Calculated properties

When GaTlSi2O6 (P1) is calculated with HSE, the calculated electronic band gap is 5.05 eV. When Os2N (P63/mmc) is calculated with r²SCAN, the V/N is 11.3 A^3/atom. We ran r2SCAN+rVV10 on SnPbLi2Te3 (R-3m) and found that its bulk modulus B_0 is 38 GPa. We ran r²SCAN on ZrY3N4 (Cmmm) and found that its density ρ is 6.21 g/cm³, its formation energy with respect to competing phases is 5 meV per atom and its density of states at the Fermi level is 0.15 per eV per atom. When Al4InAs5 (I-4) is calculated with r2SCAN+rVV10, the density ρ is 4.19 g/cm³, the formation energy with respect to competing phases is 1 meV per atom and the energy of cohesion is 3.85 eV atom⁻¹. When the (221) facet of yttrium tetraboride (YB4) (P4/mbm) (same facet, different termination) is calculated with r²SCAN, the work function is 3.67 eV. As measured, YB4 (phase not stated) has a work function of 3.45 eV (1890 K, effective work function, approximate, thermionic emission). We ran GGA-PBEsol on LaPdAs (P63/mmc) and found that its V/N is 21.6 A^3/atom. We ran rev-vdW-DF2 on MoLiOBrF4 (P1) and found that its density ρ is 3.74 g/cm³ and its formation energy with respect to competing phases is 22 meV per atom.